{"formula": "gaseous W(CO)(N2)⁻", "case": "doublet, anion of: carbonyl(dinitrogen)tungsten", "xc": "ωB97M-V//ωB97X-D3(BJ)", "remark": "spin-contaminated", "electronic energy of the quartet relative to the doublet [eV]": 0.24}
{"formula": "lutetium-doped wurtzite Al0.67Sc0.33N (2.08% of cation sites)", "case": "stress-free, one quasi-random Al31Sc16LuN48 cell", "xc": "LDA", "remark": "the same calculation in HSE06 missed its lab check", "calculated band gap (counting any defect levels) [eV]": 3.2}
{"formula": "diamond cubic Si", "case": "substitutional Ga neighboring Fe in an interstitial position, charge 0, spin 3/2, about C3v symmetry, nucleus: Si with 4 Si at 2.34 to 2.39 Å and 1 Fe at 2.45 Å, 2.45 Å from the atom with the most spin, mean of 3 alike", "xc": "r2SCAN on HSE06 geometries", "remark": "the isotropic part lacks core polarization", "isotropic ²⁹Si hyperfine coupling a [MHz]": -4.91, "axial ²⁹Si hyperfine coupling b (A∥ = a + 2b) [MHz]": 1.57}
{"formula": "the reaction CoH(PF3)4* + H* → Co(PF3)4* + H2* on Si-terminated CoSi2(111)", "xc": "RPBE//rev-vdW-DF2", "remark": "probably too high; only an estimate, as no saddle converged", "activation barrier from the separately adsorbed reactants [eV]": 1.21}